crystal; symmetry; system; experiment; theory; remark; result
orthorhombic CoAl (cobalt aluminide); Pmm2; uniaxial strain ε = -2.25% along [001]; unstrained CoAl (Pm-3m): band gap = 0 eV (metallic, no gap); PBEsol; -; calculated band-gap energy 0.00 eV
monoclinic PtPdGeSi; Cc; -; -; PBE; doubtful: it includes the strain energy of another functional's geometry; energy difference ΔE with respect to the Pm ordered configuration -9.552 meV per atom
Mg2AsH; R-3m; at 10 GPa; -; PBEsol; -; "lattice constant a 4.584 Å; unit-cell parameter c 9.102 Å; volumetric mass density 3.745 g/cm³; mean nearest-neighbor separation 2.146 Å; H-site bond length averaged over the 2 nearest neighbours 2.017 Å"
hexagonal TiSiO4 (titanium orthosilicate); P63mc; -; -; MACE-MPA-0 (machine-learned potential); doubtful: the cell's symmetry or starting geometry may have kept it from a lower structure; volume per atom 20.8 Å^3/atom